DFT results

Cd₃Zn₂Te₃Se₂ (Cm) by Stillinger-Weber (force field) -> bulk modulus 53 GPa
MgHfTiAg (Cmm2) by MACE-MPA-0 (machine-learned potential) -> bulk modulus 82 GPa
RuPtNi₂Al₄ (P4mm) by DFT-PBEsol -> bulk modulus 190 GPa
Fe₂CoNi (R3m) by EAM (force field) (remark: doubtful: the cell is unstable against strain in DFT) -> bulk modulus 139 GPa
HfRhCuZn (F4̄3m) by DFT-PBEsol -> bulk modulus 168 GPa
V₅Si (Cmmm) by MACE-MPA-0 (machine-learned potential) -> bulk modulus 182 GPa
Fe₄Pt₅Ni (P4/mmm) by DFT-PBEsol -> bulk modulus 235 GPa
Sc₂InS (R3m) by MACE-MPA-0 (machine-learned potential) -> bulk modulus 67 GPa
Zr₄GeC₂S (P6̄m2) by PET-OMAD-S (machine-learned potential) -> bulk modulus 149 GPa
Cs₂Pt₃S₄ (Fmmm) by DFT-PBEsol -> bulk modulus 25 GPa
Zn₂TiSnO₆ (R3) by optPBE-vdW -> bulk modulus 169 GPa
CsVS₂ (C2/c) by PET-OMat-S (machine-learned potential) -> bulk modulus 16 GPa